formula  system  method  remark  result
the reaction H2O* → OH* + H* on Mo(321) precovered with 7.2 Br per nm²  1.11 nm² cell  harmonic transition-state theory on rev-vdW-DF2  this method missed its lab check on clean surfaces' barriers; any barrier to entering the layer is left out  log10 of the reactive sticking coefficient at 300 °C, neglecting site blocking by the layer -0.8
α-cristobalite SiO2(101) with 4.9 single silanols per nm²  reaction Ge-O-H* + Ti(OMe)4 → Ge-O-Ti(OMe)3* + MeOH (next cycle's ligand exchange; following O-H* + GeCl4 → O-GeCl3* + HCl and then O-GeCl3* + H2O → O-GeCl2(OH)* + HCl and then O-GeCl2(OH)* + H2O → O-GeCl(OH)2* + HCl and then O-GeCl(OH)2* + H2O → O-Ge(OH)3* + HCl; the grafted Ge is bonded to one O of the surface), 1.63 nm² cell  HSE06-D3(BJ)//r²SCAN+rVV10 with a ωB97M-V cluster correction  not checked against measurements  reactant adsorption energy (negative if bound) -1.50 eV; net energy change from isolated reactants to isolated products -0.83 eV; pre-desorption reaction energy E_rxn (vs. separated reactants) -1.49 eV; gaseous product desorption energy 0.66 eV